monoclinic HfO2 (P21/c), Lu on Hf's site next to S on O's site, charge 0, spin 1/2, on the O site with 3 Hf at a mean 2.08 Å, about C1 symmetry, nucleus: Hf with 6 O at 2.07 to 2.19 Å and 1 S at 2.46 Å, 2.46 Å from the atom with the most spin by PBEsol on HSE06 geometries (remark: this charge is never the stable one; the isotropic part lacks core polarization) => isotropic hyperfine coupling constant of ¹⁷⁷Hf -10.6 MHz, axial part (A∥ − A_iso)/2 of the ¹⁷⁷Hf hyperfine tensor -0.50 MHz
hafnium zirconate (HfZrO4) (Pc, monoclinic), W_{Hf}-La_{Zr} pair, polar orthorhombic phase, Hf and Zr in alternate (001) planes, charge -3, spin 1, about C1 symmetry, nucleus: Hf with 7 O at 2.06 to 2.24 Å, 3.34 Å from the atom with the most spin by DD-PBE0 on HSE06 geometries (remark: hardly checked against measurements for such a metal; the isotropic part lacks core polarization) => isotropic hyperfine coupling constant of ¹⁷⁷Hf -2.69 MHz, axial part (A∥ − A_iso)/2 of the ¹⁷⁷Hf hyperfine tensor 0.67 MHz
zircon-type hafnium(IV) silicate, V_{O}-P_{Si} pair, charge 0, spin 1/2, about Cs symmetry, nucleus: Hf with 7 O at 2.11 to 2.28 Å, 3.58 Å from the atom with the most spin by HSE06 (remark: hardly checked against measurements for such a metal; this charge is never the stable one; the orbital term is left out, and may be large; the isotropic part lacks core polarization) => isotropic hyperfine coupling constant of ¹⁷⁷Hf 76.5 MHz, axial part (A∥ − A_iso)/2 of the ¹⁷⁷Hf hyperfine tensor 7.30 MHz